Computed values

Al2GeTe [I-42d] | HSE06+D3 | theoretical band gap: 1.56 eV
Nb2MoSe (niobium molybdenum selenide) [P4/nmm] | GGA-PBEsol | theoretical band gap: 0.00 eV
BaB4O7 [R32] | HSE06 | theoretical band gap: 6.17 eV
TiNb2C3 (titanium niobium carbide) [C2/m] | r²SCAN | theoretical band gap: 0.00 eV
V2Ti4Bi3K3O18 [P2] | r²SCAN | theoretical band gap: 1.37 eV
CaZnBr4 (calcium zinc bromide) [Pnma] | HSE06 | theoretical band gap: 4.85 eV
Fe4O5 (iron oxide) [Cmcm] | r2SCAN+U | theoretical band gap: 1.18 eV
double perovskite NbErSr2O6 | HSE06 (remark: 4f levels left out) | theoretical band gap: 4.90 eV
Co3BeSi4 [R3] | r²SCAN | theoretical band gap: 0.00 eV
YWN3 (yttrium tungsten nitride) [C2/c] | HSE06 | theoretical band gap: 3.35 eV
GaMgAsTe [Pca21] | r2SCAN+rVV10 | theoretical band gap: 1.95 eV
CoAl5Te3O18 [P321] | r²SCAN | theoretical band gap: 2.21 eV
RbLiAlF5 (rubidium lithium aluminum fluoride) [C2/c] | HSE06 | theoretical band gap: 9.50 eV
TiV2CN2 [P63/mmc] | r²SCAN | theoretical band gap: 0.00 eV
Na2SbBr5 [P-1] | DD-RSH-CAM with spin-orbit coupling | theoretical band gap: 3.27 eV
SnNb3O8 [Pmmm] | r²SCAN | theoretical band gap: 0.00 eV
Ta3HfLaCa3O14 [R-3m] | HSE06 | theoretical band gap: 4.33 eV
Y2SnS4 (yttrium tin sulfide) [R-3m] | HSE06 | theoretical band gap: 1.99 eV
CdMgGeO4 [P4122] | HSE06 | theoretical band gap: 3.70 eV
AlSi3C3N [R3m], start: r²SCAN | GW (G₀W₀@r2SCAN) | theoretical band gap: 2.65 eV
Pb2ZrTiO6 (lead zirconium titanium oxide) [P4mm] | HSE06 | theoretical band gap: 3.46 eV
Tl2SiTe2Se [P21/c] | HSE06 | theoretical band gap: 1.04 eV
Sn2PbGeTe4 [Cm] | HSE06 | theoretical band gap: 0.23 eV
MgHfWO6 (magnesium hafnium tungsten oxide) [R3] | HSE06 | theoretical band gap: 4.84 eV